Simulation summary

the gas-phase reaction Ti(OMe)3(SMe) → Ti(OMe)3 + SMe was studied in r2SCAN-D4//PBE0-D3(BJ) (remark: not checked against measurements), where its bond dissociation enthalpy (BDE) at 298 K equals 297.0 kJ/mol. Within r2SCAN-D4//PBE0-D3(BJ), the gas-phase reaction Ti(OMe)4(SMe2) → Ti(OMe)4 + Me2S (remark: not checked against measurements) is found to have a bond dissociation enthalpy (BDE) at 298 K of 33.6 kJ/mol. Within ωB97M-V//PBE0-D3(BJ), the gas-phase reaction AlH2(OiPr) → AlH(OiPr) + H (remark: not checked against measurements) is found to have a bond dissociation enthalpy (BDE) at 298 K of 360.2 kJ/mol, a reaction free energy at 298 K and 1 bar of 325 kJ/mol, a reaction free energy at 500 K and 1 bar of 301 kJ/mol and a reaction free energy at 700 K and 1 bar of 276 kJ/mol. the gas-phase reaction Sn(nPr)4 → Sn(nPr)3 + nPr was studied in ωB97M(2)//PBE0-D3(BJ), where its bond dissociation enthalpy (BDE) at 298 K equals 286.0 kJ/mol. the gas-phase reaction WO2I2 → WOI2 + O was studied in ωB97M(2)//PBE0-D3(BJ) (remark: not checked against measurements), where its bond dissociation enthalpy (BDE) at 298 K equals 687.0 kJ/mol. Within ωB97M(2)//PBE0-D3(BJ), the gas-phase reaction Rh(acac)(cod) → Rh(cod) + acac (acac: acetylacetonato, cod: 1,5-cyclooctadiene) (remark: not checked against measurements) is found to have a bond dissociation enthalpy (BDE) at 298 K of 446.4 kJ/mol. Within ωB97M(2)//PBE0-D3(BJ), the gas-phase reaction Al(EtCp)3 → Al(EtCp)2 + EtCp (remark: not checked against measurements) is found to have a bond dissociation enthalpy (BDE) at 298 K of 274.9 kJ/mol. Within PBE0-D3(BJ), the gas-phase reaction MoO2(Me-amd)2 → MoO(Me-amd)2 + O (Me-amd: N,N'-dimethylacetamidinato) (remark: not checked against measurements) is found to have a bond dissociation enthalpy (BDE) at 298 K of 478.4 kJ/mol and an entropy of reaction at 298 K and 1 bar of 129 J/(mol K). Within PBE0-D3(BJ), the gas-phase reaction BMe2(NHEt) → BMe2 + NHEt (remark: not checked against measurements) is found to have a bond dissociation enthalpy (BDE) at 298 K of 527.4 kJ/mol and an entropy of reaction at 298 K and 1 bar of 186 J/(mol K). Within PBE0-D3(BJ), the gas-phase reaction SiMe3(hfac) → SiMe3 + hfac (hfac: hexafluoroacetylacetonato) (remark: not checked against measurements) is found to have a bond dissociation enthalpy (BDE) at 298 K of 427.6 kJ/mol and an entropy of reaction at 298 K and 1 bar of 197 J/(mol K). the gas-phase reaction Fe(CO)4(PH3) → Fe(CO)3(PH3) + CO was studied in CCSD(T)//PBE0-D3(BJ) (remark: a ground state's spin is unsure; the program warned about an electronic state; a large T1 diagnostic), where its bond dissociation enthalpy (BDE) at 298 K equals 175.7 kJ/mol. the gas-phase reaction SnCl2(OMe2) → SnCl2 + Me2O was studied in ωB97M(2)//PBE0-D3(BJ) (remark: not checked against measurements), where its bond dissociation enthalpy (BDE) at 298 K equals 72.6 kJ/mol. the gas-phase reaction MoCl(OiPr)4 → Mo(OiPr)4 + Cl was studied in ωB97M-V//PBE0-D3(BJ) (remark: a ground state's spin is unsure), where its bond dissociation enthalpy (BDE) at 298 K equals 323.8 kJ/mol, its reaction free energy at 298 K and 1 bar equals 280 kJ/mol, its reaction free energy at 500 K and 1 bar equals 250 kJ/mol and its reaction free energy at 700 K and 1 bar equals 221 kJ/mol. the gas-phase reaction PMe3 → PMe2 + Me was studied in r2SCAN-D4//PBE0-D3(BJ), where its bond dissociation enthalpy (BDE) at 298 K equals 281.7 kJ/mol. Within CCSD(T)//PBE0-D3(BJ), the gas-phase reaction Hf(vinyl)Cl3 → HfCl3 + vinyl (remark: not checked against measurements) is found to have a bond dissociation enthalpy (BDE) at 298 K of 354.2 kJ/mol. Within ωB97M(2)//PBE0-D3(BJ), the gas-phase reaction SiMe3(O2CH) → SiMe3 + O2CH (remark: not checked against measurements) is found to have a bond dissociation enthalpy (BDE) at 298 K of 525.6 kJ/mol. the gas-phase reaction FeCp(SiH3)(CO)2 → FeCp(CO)2 + SiH3 was studied in r2SCAN-D4//PBE0-D3(BJ) (remark: not checked against measurements), where its bond dissociation enthalpy (BDE) at 298 K equals 246.4 kJ/mol. the gas-phase reaction GeCl4(NH2Me) → GeCl4 + MeNH2 was studied in ωB97M(2)//PBE0-D3(BJ) (remark: not checked against measurements), where its bond dissociation enthalpy (BDE) at 298 K equals 30.1 kJ/mol. Within ωB97M(2)//PBE0-D3(BJ), the gas-phase reaction AlMe2(OMe) → AlMe(OMe) + Me (remark: not checked against measurements) is found to have a bond dissociation enthalpy (BDE) at 298 K of 350.8 kJ/mol. the gas-phase reaction MoO(OH)4 → MoO(OH)3 + OH was studied in ωB97M-V//PBE0-D3(BJ) (remark: not checked against measurements), where its bond dissociation enthalpy (BDE) at 298 K equals 286.2 kJ/mol, its reaction free energy at 298 K and 1 bar equals 237 kJ/mol, its reaction free energy at 500 K and 1 bar equals 202 kJ/mol and its reaction free energy at 700 K and 1 bar equals 168 kJ/mol. the gas-phase reaction Y(SiH3)Cl2 → YCl2 + SiH3 was studied in ωB97M(2)//PBE0-D3(BJ) (remark: not checked against measurements), where its bond dissociation enthalpy (BDE) at 298 K equals 230.6 kJ/mol. Within ωB97M(2)//PBE0-D3(BJ), the gas-phase reaction Rh(acac)(chd) → Rh(acac) + chd (acac: acetylacetonato, chd: 1,3-cyclohexadiene) (remark: not checked against measurements; a ground state's spin is unsure) is found to have a bond dissociation enthalpy (BDE) at 298 K of 341.3 kJ/mol. Within CCSD(T)//PBE0-D3(BJ), the gas-phase reaction Sc(iPr)Cl2 → ScCl2 + iPr (remark: not checked against measurements) is found to have a bond dissociation enthalpy (BDE) at 298 K of 274.0 kJ/mol. the gas-phase reaction AlMe2Ph → AlMe2 + Ph was studied in PBE0-D3(BJ) (remark: not checked against measurements), where its bond dissociation enthalpy (BDE) at 298 K equals 375.2 kJ/mol and its entropy of reaction at 298 K and 1 bar equals 171 J/(mol K). the gas-phase reaction Rh(allyl)(cod) → Rh(cod) + allyl (cod: 1,5-cyclooctadiene) was studied in ωB97M(2)//PBE0-D3(BJ) (remark: not checked against measurements; far from the other functionals), where its bond dissociation enthalpy (BDE) at 298 K equals 344.4 kJ/mol. the gas-phase reaction SbCl2(NH2) → SbCl2 + NH2 was studied in r2SCAN-D4//PBE0-D3(BJ) (remark: not checked against measurements), where its bond dissociation enthalpy (BDE) at 298 K equals 268.2 kJ/mol. Within CCSD(T)//PBE0-D3(BJ), the gas-phase reaction Pt(dmp)2 → Pt(dmp) + dmp (dmp: 3-dimethylaminopropyl) (remark: not checked against measurements) is found to have a bond dissociation enthalpy (BDE) at 298 K of 434.5 kJ/mol. the gas-phase reaction BCpMe2 → BMe2 + Cp was studied in PBE0-D3(BJ) (remark: not checked against measurements), where its bond dissociation enthalpy (BDE) at 298 K equals 350.1 kJ/mol and its entropy of reaction at 298 K and 1 bar equals 195 J/(mol K). Within ωB97M-V//PBE0-D3(BJ), the gas-phase reaction Si(SiCl3)(OMe)3 → Si(OMe)3 + SiCl3 is found to have a bond dissociation enthalpy (BDE) at 298 K of 352.5 kJ/mol, a reaction free energy at 298 K and 1 bar of 296 kJ/mol, a reaction free energy at 500 K and 1 bar of 255 kJ/mol and a reaction free energy at 700 K and 1 bar of 214 kJ/mol. the gas-phase reaction Se(OtBu)2 → Se(OtBu) + OtBu was studied in CCSD(T)//PBE0-D3(BJ) (remark: not checked against measurements), where its bond dissociation enthalpy (BDE) at 298 K equals 252.0 kJ/mol. Within CCSD(T)//PBE0-D3(BJ), the gas-phase reaction BBr3(NHMe2) → BBr3 + HNMe2 is found to have a bond dissociation enthalpy (BDE) at 298 K of 151.0 kJ/mol. the gas-phase reaction LaCp3(py) → LaCp3 + pyridine (py: pyridine) was studied in ωB97M-V//PBE0-D3(BJ) (remark: not checked against measurements), where its bond dissociation enthalpy (BDE) at 298 K equals 84.3 kJ/mol, its reaction free energy at 298 K and 1 bar equals 36 kJ/mol, its reaction free energy at 500 K and 1 bar equals 1 kJ/mol and its reaction free energy at 700 K and 1 bar equals -34 kJ/mol.